First-principles data

Crystal, Symmetry, Case, Method, Remark, ¹⁷O CQ [MHz], η
monoclinic ZrO2, P21/c, "Y on Zr's site next to interstitial H, charge +1, spin 1/2, about C1 symmetry, nucleus: O with 2 Zr at 2.03 to 2.10 Å and 1 Y at 2.16 Å, 2.74 Å from the atom with the most spin", HSE06, "a lower, rearranged state exists; the sign means little, as η is near 1", 1.12, 0.96